[HSE06] cubic boron nitride [No. 216], interstitial molybdenum (Mo_i): nearest-neighbour Mo–N distance, charge state +3 = 1.82 angstrom, nearest-neighbour Mo–N distance, charge state +2 = 1.85 angstrom, nearest-neighbour Mo–B distance, charge state +1 = 1.87 angstrom, nearest-neighbour Mo–B distance, charge state 0 = 1.87 angstrom, nearest-neighbour Mo–B distance, charge state -2 = 1.86 angstrom